DFT results

compound  case  functional  remark  stable charge state at the VBM of In0.5Ga0.5As [e]  most stable defect charge when the Fermi energy is at the bottom of the In0.5Ga0.5As conduction band [e]
As dangling bond (backed by one As, one Ga and one In) with added F near the interface of Al2O3 on As-terminated In0.5Ga0.5As(001)  1.3 Å into the In0.5Ga0.5As from interface 2, the lower As-terminated (001) face of In0.5Ga0.5As against Al2O3  r²SCAN  one site in one model; shallow levels aren't counted; a lower structure may be missing; the passivant doesn't stay bonded at the defect; the defect moves or rebonds away from this site  -1  -2